First-principles data

Crystal	Symmetry	System	Functional	Average distance from each atom to its closest neighbor [Å]	Extent of the slab's atomic coordinates along the surface normal [Å]	Shortest interatomic contact [Å]
(11-20) WMoCr surface	P3m1	film thickness 6.5 Å	r²SCAN	2.567	4.320	2.524